Simulation summary

The complex formed by an interstitial O atom and a substitutional N dopant in diamond cubic silicon (Fd3̄m) (charge -1, atom: N with 3 Si at 1.78 to 1.84 Å, part of the defect) was studied in HSE06 ΔSCF on r2SCAN geometries (remark: such values missed their lab check; one k-point can split like atoms by about 0.3 eV), where its N 1s core-level shift with respect to N_Si in the -1 charge state equals -0.04 eV.
Within HSE06 ΔSCF on r2SCAN geometries, the complex formed by an interstitial H atom and Ge replacing Si in beta-silicon nitride (charge -1, atom: N with 2 Si at 1.70 Å and 1 Ge at 2.03 Å, 1.8 Å from the defect) (remark: such values missed their lab check) is found to have a N 1s core-level shift relative to the same site in the perfect crystal of -1.56 eV and a N 1s core-level shift with respect to the site-averaged pristine bulk value of -1.46 eV.
The complex formed by an interstitial Li atom and N replacing O in α-quartz silicon dioxide (P3₂21) (charge 0, atom: N with 2 Si at 1.63 Å and 1 Li at 1.93 Å, part of the defect) was studied in PBEsol ΔSCF on r2SCAN geometries (remark: such values missed their lab check), where its N 1s core-level shift with respect to N_O in the -1 charge state equals 1.48 eV.
Within PBEsol ΔSCF on r2SCAN+rVV10 geometries, an N atom (bonded to 2 C and Si, and to Al of the surface; one of 2 alike) of intact adsorbed SiMe2(NMe2)2 on bare alpha-Al₂O₃ (0001) (coverage = 0.73/nm2) (remark: not checked against measurements; at best metastable, as a reacted form is lower) is found to have a N 1s XPS chemical shift vs. N bonded to 2 C and one Si in gas-phase BDMADMS of 1.59 eV.